formula, functional, remark, d(Rh–C) at the transition state for the bond being cleaved [Å], C-O bond length in the transition state (forming bond) [Å], magnitude of the imaginary frequency at the transition state in the rigid-slab approximation [1/cm], q_Bader(ads) at the TS [e], change in forward activation energy on including zero-point energy [eV]
RhCl(CO)2 + O → RhCl(CO) + CO2 reaction with all species adsorbed on Rh(100), rev-vdW-DF2, "the saddle is only one stage's, and another may be higher; a lower path, on which other bonds change too, may exist; DFT didn't follow the whole path", 2.19, 1.74, 425, -1.04, 0.00